Simulation summary

Q: What does r2SCAN+rVV10 give for the Au(111)/B-terminated ScB2(0001) interface?
A: The W_adh (upper limit 2 × metal surface energy) is 1.95 J/m^2.

Q: What does r2SCAN give for HfNbMn2 (P4/mmm)?
A: The Weiss constant θ is 87 K.

Q: What does r2SCAN with HSE06 band edges give for Lu4Hf3O12 (P-1)?
A: The p-type limit of E_F − E_V is 1.88 eV and the n-type doping limit below the CBM is 1.28 eV.

Task: estimate the r2SCAN with HSE06 band edges result for Cl on O's site in RbDyO2 (R-3m) (in the growth that favours it most) (remark: further charges may be stable).
Answer: defect formation energy E^f for a mid-gap Fermi level 1.57 eV